DFT results

Si(100)-(2×1), with one H on each dimer atom, band of the twist of CH2 bonded to C and Si (mixed with the rock of CH3 bonded to C; the lower in wavenumber of 2 such; one mode per cell) at the reacting site after the step Si-H* + Si(nPr)Cl3 → Si-Si(nPr)Cl2* + HCl, 1.2 nm² cell by rev-vdW-DF2 (remark: the product may have lower forms) -> harmonic vibrational wavenumber ν̃ 977 1/cm